First-principles data

Within DFT-PBEsol, randomly placed V atoms on W sites in W in Im-3m (6.0 per 100 lattice sites) is found to have a typical V–V NN distance of 3.20 Å, a typical shortest V–W distance for each V atom of 2.69 Å and a typical W–W NN distance of 2.70 Å.